First-principles data

Calculations on (100) cleavage through a layer of interstitial H in Ir [Fm-3m] (H coverage of the plane 27.08 atoms nm⁻² or 2 per primitive 1×1 cell, no net cell charge, cleavage through a 1.92 Å interlayer gap) with RPBE on rescaled r2SCAN geometries (remark: not checked against measurements; the guests by themselves already part the crystal) yield a change in rigid work of separation per H atom relative to the pure crystal of -1.35 eV, a σ_max of the rigid traction–separation curve (estimated at the r²SCAN peak position) of -1.00 GPa and an estimated change in peak cohesive stress (σ_max − σ_max,pure)/σ_max,pure at the r2SCAN peak-traction opening of -102.4 %.